DFT results

diamond cubic Si, Bi on a lattice site next to the vacancy, charge -1, spin 1, about C3v symmetry
functional: r2SCAN on HSE06 geometries
integrated spin density summed over all Bi sites: 0.00 electrons
integrated spin density summed over all Si sites: 2.00 electrons